| Formula | System | Theory | Remark | Initial-state contribution to the O 1s binding energy shift from the average over O atoms in the defect-free film [eV] | O 1s binding energy shift without final-state effects, relative to the same atom in the absence of the defect [eV] |
|---|---|---|---|---|---|
| amorphous InGaZnO4 (cooled at 270 K/ps) | O atom (bonded to 2 In and 1 Zn; 2.94 Å from the defect) at an O vacancy holding one H (charge +1; as H on metal; the missing O was bonded to 2 In and 2 Ga; nearest metals Ga at 1.8 Å, In at 2.1 Å, Ga at 2.3 Å, In at 2.5 Å and In at 3.6 Å) | r²SCAN | not checked against measurements; a learned potential made the glass; without the cell's charged background, about 0.2 eV higher per unit of positive charge; with the core hole its sign may differ | -0.42 | 0.09 |